{"compound": "In₄GaAlAs₆", "space_group": "P3m1, no. 156", "system": "+2.4% biaxial strain in the (0001) plane", "method": "HSE", "calculated Eg^dir [eV]": 0.600}
{"compound": "MgH2TeO5", "space_group": "C2/c", "method": "SevenNet-l3i5 (machine-learned potential)", "heat of formation [eV atom⁻¹]": -1.33}
{"compound": "ordered CdS₀.₂Te₀.₈", "space_group": "I4/mmm, no. 139", "method": "PET-OMat-S (machine-learned potential)", "V/N [A^3/atom]": 27.6}
{"compound": "FePtNi₆", "space_group": "P4/mmm, no. 123", "system": "+3% uniaxial strain along [100]", "method": "MACE-MPA-0 (machine-learned potential)", "strain energy [meV atom⁻¹]": 5.366, "uniaxial stress σ (positive in tension) [GPa]": 5.119}
{"compound": "cubic perovskite potassium trifluoronickelate", "space_group": "Pm3̄m, no. 221", "system": "+0.75% biaxial strain in the (001) plane", "method": "GGA-PBE", "remark": "not the ground state", "largest single-site spin moment (m_max) [Bohr magnetons]": 1.680, "strain energy [meV atom⁻¹]": 0.663, "average in-plane stress (tensile positive) [GPa]": 1.089, "experiment": "unstrained KNiF3 (perovskite, Pm-3m): ordered moment = 1.9 μB (for Ni, neutron diffraction)"}
{"compound": "ordered Sc₀.₅In₀.₅N", "space_group": "R3̄m, no. 166", "method": "GGA-PBEsol", "conduction-band effective mass [m₀]": 0.69}
{"compound": "V₂InC", "space_group": "P6₃/mmc, no. 194", "system": "+3% biaxial strain in the (0001) plane, other dimensions held", "method": "vdW-DF", "mean density of states in a window of roughly ±0.2 eV centred on EF [states/eV per atom]": 0.866}
{"compound": "ordered In₀.₅Sc₀.₂₅Al₀.₂₅N", "space_group": "Cm, no. 8", "system": "+2% uniaxial strain along [100], other dimensions held", "method": "r²SCAN+rVV10", "hole effective mass (harmonic mean over directions) [m₀]": 1.447, "strain energy [meV atom⁻¹]": 3.864, "uniaxial stress σ (positive in tension) [GPa]": 4.805}
{"compound": "Sn3Se2Te", "space_group": "I4/mmm", "method": "r²SCAN", "remark": "doubtful: it includes the strain energy of another functional's geometry", "heat of formation [eV atom⁻¹]": -0.33}
{"compound": "Ti₂Fe₄InAs", "space_group": "R3̄m, no. 166", "method": "MACE-MPA-0 (machine-learned potential)", "elastic tensor component C44 [GPa]": 67.84}
{"compound": "Zn3MnO4", "space_group": "Pm-3m", "method": "MACE-MPA-0 (machine-learned potential)", "VRH shear modulus G [GPa]": 53.04, "isotropic Young's modulus in the Voigt–Reuss–Hill (VRH) scheme [GPa]": 143.9, "max. Γ phonon freq. (computed cell) [1/cm]": 508.4, "Hill-averaged Poisson ratio": 0.356, "isotropic aggregate VP [km s⁻¹]": 6.203, "polycrystalline shear wave velocity [km s⁻¹]": 2.931}
{"compound": "MgSnO₂", "space_group": "Imma, no. 74", "system": "+1% uniaxial strain along [010]", "method": "PBE+D3(BJ)", "maximum first-shell O–neighbour separation r_max [angstrom]": 2.227, "mean strain normal to the load axis [%]": -0.299}
{"compound": "ordered PtS₀.₅Se₀.₅Te", "space_group": "P3m1, no. 156", "method": "PW91", "calculated energy gap [eV]": 0.00}
{"compound": "1T-tin(IV) selenide", "space_group": "P3̄m1, no. 164", "system": "-3% uniaxial strain along [1-100]", "method": "PBE+D3(BJ)", "strain energy [meV atom⁻¹]": 6.709, "uniaxial stress σ (positive in tension) [GPa]": -2.802}
{"compound": "Y₂Al₅N₇", "space_group": "R3̄m, no. 166", "method": "GGA-PBEsol", "V/N [A^3/atom]": 10.0}
{"compound": "NbNBr", "space_group": "Cmmm", "method": "PET-OMat-S (machine-learned potential)", "heat of formation [eV atom⁻¹]": -0.58}